Calculated properties

Q: What does r2SCAN give for BaGeTeO$_6$ in P312, no. 149 (remark: signs depend on the cell's orientation)?
A: The piezoelectric stress coefficient (e14) is -0.06 C/m² and the piezoelectric stress coefficient (e22) is -0.09 C/m².

Q: What does r2SCAN give for Zr3WN6 in Cmc21 (remark: signs depend on the cell's orientation)?
A: The piezoelectric stress coefficient (e15) is 0.12 C/m², the piezoelectric stress coefficient (e24) is 0.23 C/m², the piezoelectric stress coefficient (e31) is 0.11 C/m², the piezoelectric stress coefficient (e32) is -0.43 C/m² and the piezoelectric stress coefficient (e33) is 0.70 C/m².

Q: What does r2SCAN give for K3La(AsO4)2 in P21 (remark: signs depend on the cell's orientation)?
A: The piezoelectric stress coefficient (e14) is 0.03 C/m², the piezoelectric stress coefficient (e16) is -0.04 C/m², the piezoelectric stress coefficient (e21) is -0.07 C/m², the piezoelectric stress coefficient (e22) is 0.40 C/m², the piezoelectric stress coefficient (e23) is -0.01 C/m² and the piezoelectric stress coefficient (e25) is 0.11 C/m².

Q: What does r2SCAN+rVV10 and r2SCAN give for Sr$_3$P$_4$ in Fdd2, no. 43 (remark: signs depend on the cell's orientation)?
A: The piezoelectric stress coefficient (e15) is 0.04 C/m², the piezoelectric stress coefficient (e24) is -0.06 C/m², the piezoelectric stress coefficient (e31) is 0.08 C/m², the piezoelectric stress coefficient (e32) is 0.06 C/m² and the piezoelectric stress coefficient (e33) is 0.21 C/m².

Task: estimate the r2SCAN result for ordered Sr$_{0.5}$Ca$_{1.5}$Si in Pmc2$_1$, no. 26 (remark: signs depend on the cell's orientation).
Answer: piezoelectric stress coefficient (e15) 0.31 C/m², piezoelectric stress coefficient (e24) -0.14 C/m², piezoelectric stress coefficient (e31) 0.07 C/m², piezoelectric stress coefficient (e32) -0.26 C/m² and piezoelectric stress coefficient (e33) 0.27 C/m²

Task: estimate the r2SCAN result for Al2Se3 in Cc (remark: signs depend on the cell's orientation).
Answer: piezoelectric stress coefficient (e11) 0.13 C/m², piezoelectric stress coefficient (e12) 0.06 C/m², piezoelectric stress coefficient (e13) -0.01 C/m², piezoelectric stress coefficient (e15) 0.07 C/m², piezoelectric stress coefficient (e24) 0.10 C/m² and piezoelectric stress coefficient (e26) 0.02 C/m²

Task: estimate the r2SCAN+rVV10 and r2SCAN result for MgAl$_2$Te$_2$Se$_2$ in P1, no. 1 (remark: signs depend on the cell's orientation).
Answer: piezoelectric stress coefficient (e11) 0.03 C/m², piezoelectric stress coefficient (e12) 0.03 C/m², piezoelectric stress coefficient (e13) 0.05 C/m², piezoelectric stress coefficient (e14) -0.13 C/m², piezoelectric stress coefficient (e15) -0.02 C/m² and piezoelectric stress coefficient (e16) 0.00 C/m²

Task: estimate the r2SCAN+rVV10 and r2SCAN result for ZnIn$_2$SeS$_3$ in P1, no. 1 (remark: signs depend on the cell's orientation).
Answer: piezoelectric stress coefficient (e31) -0.02 C/m², piezoelectric stress coefficient (e32) 0.06 C/m², piezoelectric stress coefficient (e33) 0.02 C/m², piezoelectric stress coefficient (e34) -0.02 C/m², piezoelectric stress coefficient (e35) -0.02 C/m² and piezoelectric stress coefficient (e36) 0.32 C/m²

Q: What does r2SCAN+rVV10 and r2SCAN give for C4H12BKO12Sr in P1 (remark: signs depend on the cell's orientation)?
A: The piezoelectric stress coefficient (e31) is -0.09 C/m², the piezoelectric stress coefficient (e32) is -0.14 C/m², the piezoelectric stress coefficient (e33) is -0.04 C/m², the piezoelectric stress coefficient (e34) is -0.11 C/m², the piezoelectric stress coefficient (e35) is 0.07 C/m² and the piezoelectric stress coefficient (e36) is -0.06 C/m².

Q: What does r2SCAN+rVV10 and r2SCAN give for BOS in P1, no. 1 (remark: signs depend on the cell's orientation)?
A: The piezoelectric stress coefficient (e11) is 0.05 C/m², the piezoelectric stress coefficient (e12) is 0.01 C/m², the piezoelectric stress coefficient (e13) is -0.01 C/m², the piezoelectric stress coefficient (e14) is 0.00 C/m², the piezoelectric stress coefficient (e15) is 0.06 C/m² and the piezoelectric stress coefficient (e16) is -0.03 C/m².

Task: estimate the r2SCAN+rVV10 and r2SCAN result for MgHg4S5 in I-4m2 (remark: signs depend on the cell's orientation).
Answer: piezoelectric stress coefficient (e15) -0.66 C/m² and piezoelectric stress coefficient (e31) -0.58 C/m²

Q: What does r2SCAN+rVV10 and r2SCAN give for Cd4TeSeS2 in I-42m (remark: signs depend on the cell's orientation)?
A: The piezoelectric stress coefficient (e14) is 0.22 C/m² and the piezoelectric stress coefficient (e36) is 0.23 C/m².

Task: estimate the r2SCAN result for Ag$_2$CdGeS$_4$ in Pmn2$_1$, no. 31 (remark: signs depend on the cell's orientation).
Answer: piezoelectric stress coefficient (e15) -0.17 C/m², piezoelectric stress coefficient (e24) -0.21 C/m², piezoelectric stress coefficient (e31) -0.16 C/m², piezoelectric stress coefficient (e32) -0.25 C/m² and piezoelectric stress coefficient (e33) 0.44 C/m²

Q: What does r2SCAN give for Cu2ZnSiTe2Se2 in C2 (remark: signs depend on the cell's orientation)?
A: The piezoelectric stress coefficient (e34) is 0.05 C/m² and the piezoelectric stress coefficient (e36) is 0.03 C/m².

Q: What does r2SCAN give for Li2ZnGeO4 in Pc (remark: signs depend on the cell's orientation)?
A: The piezoelectric stress coefficient (e11) is -0.92 C/m², the piezoelectric stress coefficient (e12) is 0.40 C/m², the piezoelectric stress coefficient (e13) is 0.44 C/m², the piezoelectric stress coefficient (e15) is 0.04 C/m², the piezoelectric stress coefficient (e24) is -0.04 C/m² and the piezoelectric stress coefficient (e26) is 0.32 C/m².

Task: estimate the r2SCAN+rVV10 and r2SCAN result for ZnBeTe2 in I-42d (remark: signs depend on the cell's orientation).
Answer: piezoelectric stress coefficient (e14) -0.10 C/m² and piezoelectric stress coefficient (e36) -0.13 C/m²

Task: estimate the r2SCAN result for ordered Hg$_{0.5}$Zn$_{0.5}$S in Cm, no. 8 (remark: signs depend on the cell's orientation).
Answer: piezoelectric stress coefficient (e11) 0.47 C/m², piezoelectric stress coefficient (e12) -0.18 C/m², piezoelectric stress coefficient (e13) -0.28 C/m², piezoelectric stress coefficient (e15) 0.21 C/m², piezoelectric stress coefficient (e24) -0.40 C/m² and piezoelectric stress coefficient (e26) -0.20 C/m²

Q: What does r2SCAN give for Zr$_2$TiSnO$_8$ in P2, no. 3 (remark: signs depend on the cell's orientation)?
A: The piezoelectric stress coefficient (e34) is -0.21 C/m² and the piezoelectric stress coefficient (e36) is 0.52 C/m².

Q: What does r2SCAN+rVV10 and r2SCAN give for Ba$_2$SmInSe$_5$ in Cmc2$_1$, no. 36 (remark: signs depend on the cell's orientation)?
A: The piezoelectric stress coefficient (e15) is 0.04 C/m², the piezoelectric stress coefficient (e24) is 0.14 C/m², the piezoelectric stress coefficient (e31) is 0.00 C/m², the piezoelectric stress coefficient (e32) is 0.26 C/m² and the piezoelectric stress coefficient (e33) is -0.01 C/m².

Task: estimate the r2SCAN result for ordered Sr$_{0.5}$Ca$_{0.5}$AlSiN$_3$ in P1, no. 1 (remark: signs depend on the cell's orientation).
Answer: piezoelectric stress coefficient (e31) 0.19 C/m², piezoelectric stress coefficient (e32) -0.39 C/m², piezoelectric stress coefficient (e33) -0.61 C/m², piezoelectric stress coefficient (e34) 0.01 C/m², piezoelectric stress coefficient (e35) -0.35 C/m² and piezoelectric stress coefficient (e36) 0.30 C/m²

Task: estimate the r2SCAN result for KSbB$_2$O$_6$ in Cc, no. 9 (remark: signs depend on the cell's orientation).
Answer: piezoelectric stress coefficient (e11) -0.05 C/m², piezoelectric stress coefficient (e12) -0.07 C/m², piezoelectric stress coefficient (e13) -0.08 C/m², piezoelectric stress coefficient (e15) -0.07 C/m², piezoelectric stress coefficient (e24) -0.14 C/m² and piezoelectric stress coefficient (e26) -0.11 C/m²

Q: What does r2SCAN give for Na$_3$P$_3$O$_6$N$_3$H$_3$·H$_2$O in C2, no. 5 (remark: signs depend on the cell's orientation)?
A: The piezoelectric stress coefficient (e34) is 0.10 C/m² and the piezoelectric stress coefficient (e36) is 0.01 C/m².

Q: What does r2SCAN give for Cd3BeO4 in Pmn21 (remark: signs depend on the cell's orientation)?
A: The piezoelectric stress coefficient (e15) is 0.55 C/m², the piezoelectric stress coefficient (e24) is 0.55 C/m², the piezoelectric stress coefficient (e31) is 0.59 C/m², the piezoelectric stress coefficient (e32) is 0.65 C/m² and the piezoelectric stress coefficient (e33) is -1.25 C/m².

Task: estimate the r2SCAN+U and HSE06 result for MgNiPdF$_6$ in P4$_2$nm, no. 102 (remark: signs depend on the cell's orientation).
Answer: piezoelectric stress coefficient (e15) 0.00 C/m², piezoelectric stress coefficient (e31) -0.02 C/m² and piezoelectric stress coefficient (e33) 0.02 C/m²

Q: What does r2SCAN give for K$_3$V(O$_2$)$_4$ in I$\bar{4}$2m, no. 121 (remark: signs depend on the cell's orientation)?
A: The piezoelectric stress coefficient (e14) is -0.11 C/m² and the piezoelectric stress coefficient (e36) is -0.49 C/m².

Task: estimate the r2SCAN result for PtSiS in Pca21 (remark: signs depend on the cell's orientation).
Answer: piezoelectric stress coefficient (e15) 0.23 C/m², piezoelectric stress coefficient (e24) 0.09 C/m², piezoelectric stress coefficient (e31) 0.33 C/m², piezoelectric stress coefficient (e32) -0.14 C/m² and piezoelectric stress coefficient (e33) 0.01 C/m²

Task: estimate the r2SCAN+rVV10 and r2SCAN result for Ag$_2$HgSI$_2$ in Cmc2$_1$, no. 36 (remark: signs depend on the cell's orientation).
Answer: piezoelectric stress coefficient (e15) 0.04 C/m², piezoelectric stress coefficient (e24) 0.09 C/m², piezoelectric stress coefficient (e31) 0.03 C/m², piezoelectric stress coefficient (e32) 0.06 C/m² and piezoelectric stress coefficient (e33) -0.30 C/m²

Q: What does r2SCAN give for AlPO4 in P21 (remark: signs depend on the cell's orientation)?
A: The piezoelectric stress coefficient (e14) is -0.10 C/m², the piezoelectric stress coefficient (e16) is -0.04 C/m², the piezoelectric stress coefficient (e21) is -0.08 C/m², the piezoelectric stress coefficient (e22) is 0.13 C/m², the piezoelectric stress coefficient (e23) is -0.09 C/m² and the piezoelectric stress coefficient (e25) is 0.06 C/m².

Task: estimate the r2SCAN and HSE06 result for AgCuF$_6$ in P312, no. 149 (remark: signs depend on the cell's orientation).
Answer: piezoelectric stress coefficient (e14) -0.01 C/m² and piezoelectric stress coefficient (e22) -0.05 C/m²

Q: What does r2SCAN give for rhombohedral KNbO3 in R3m (remark: signs depend on the cell's orientation)?
A: The piezoelectric stress coefficient (e15) is -5.29 C/m², the piezoelectric stress coefficient (e22) is 3.20 C/m², the piezoelectric stress coefficient (e31) is -2.39 C/m² and the piezoelectric stress coefficient (e33) is -3.17 C/m².

Q: What does r2SCAN+rVV10 and r2SCAN give for In$_3$AsSe$_3$ in Cm, no. 8 (remark: signs depend on the cell's orientation)?
A: The piezoelectric stress coefficient (e11) is 0.20 C/m², the piezoelectric stress coefficient (e12) is 0.06 C/m², the piezoelectric stress coefficient (e13) is -0.06 C/m², the piezoelectric stress coefficient (e15) is 0.12 C/m², the piezoelectric stress coefficient (e24) is 0.11 C/m² and the piezoelectric stress coefficient (e26) is 0.03 C/m².

Q: What does r2SCAN give for NaYP2O7 (sodium yttrium pyrophosphate) in P21 (remark: signs depend on the cell's orientation)?
A: The piezoelectric stress coefficient (e14) is 0.17 C/m², the piezoelectric stress coefficient (e16) is -0.08 C/m², the piezoelectric stress coefficient (e21) is -0.26 C/m², the piezoelectric stress coefficient (e22) is -0.39 C/m², the piezoelectric stress coefficient (e23) is 0.39 C/m² and the piezoelectric stress coefficient (e25) is 0.08 C/m².